Calculated properties

[PBEsol] α-quartz GeO2, interstitial K (K_i), lowest-energy structure on the migration pathway (remark: not checked against measurements): algebraically smallest eigenvalue of Pij, the elastic dipole tensor, in the +1 charge state with EF at the valence-band edge (positive if the crystal expands) = 2.1 eV, intermediate principal value of the elastic dipole tensor (positive = expansive) for charge state +1, Fermi level at the VBM = 5.2 eV, most positive principal value of the elastic dipole tensor for charge state +1, Fermi level pinned at the VBM (positive for an expansive defect) = 13.7 eV
[r2SCAN on HSE06 geometries] c-Si, Al-Te pair (AlSi–TeSi), charge 0, spin 1/2, about C3v symmetry, nucleus: Si with 4 Si at 2.35 to 2.36 Å, 5.76 Å from the atom with the most spin, mean of 6 alike (remark: the cell is far too small for this state; the isotropic part lacks core polarization): isotropic hyperfine constant a(²⁹Si) = -20.8 MHz, anisotropic part b of the silicon-29 hyperfine interaction (where A∥ = a + 2b) = -0.39 MHz